{"formula": "polar orthorhombic (Pca21) HfO2 with Ti on 6.25% of the cation sites", "case": "(111) film at -3% biaxial strain, one quasi-random Hf30Ti2O64 cell", "xc": "HSE06 on r²SCAN+rVV10 geometries", "remark": "not checked against measurements", "calculated E_gap (counting any defect levels) [eV]": 4.75}
{"formula": "rutile SnO2", "sg": "No. 136", "case": "V_O-N_O complex, ground-state configuration in each charge state", "xc": "HSE", "remark": "not checked against measurements", "relaxation volume in charge state +1 with the Fermi level at the valence band maximum [Å3]": 3.2, "relaxation volume at charge +1, Fermi level at the bottom of the conduction band [Å3]": 12.0, "dΔE_f/dε for (001) in-plane biaxial strain (positive in tension), q = +1, ε_F = 0 at the VBM [meV/%]": -23, "dE_f/dε (uniaxial stress ∥ [100], tensile ε > 0, q = +1, E_F = E_VBM) [meV/%]": -5}
{"formula": "monoclinic InGaZnO4 (indium gallium zinc oxide)", "sg": "No. 10", "case": "Fe_Ga defect, Ga and Zn ordered in rows, charge 0, spin 5/2, about Cs symmetry, nucleus: Fe with 5 O at 1.89 to 2.17 Å, part of the defect and with the most spin", "xc": "PBEsol on HSE06 geometries", "remark": "transition-metal guests' couplings missed their lab check; the orbital term is left out, and may be large", "A_iso(⁵⁷Fe) [MHz]": -15.2, "iron-57 axial hyperfine constant (A∥ − A_iso)/2 [MHz]": 0.11}
{"formula": "clean Si(100)-p(2×2) with buckled dimers", "case": "one impact of a neutral 50 eV Ar atom, incident at 30° from the normal, on a line that passes 0.40 Å from Si 0.7 Å below the top and 1.33 Å from Si 1.4 Å below the top, slab at 0 K, at the moment of the greatest force on the projectile", "xc": "r²SCAN", "remark": "not checked against measurements; one trajectory, not a mean", "E_pot relative to the resting slab plus the isolated projectile [eV]": 20.62}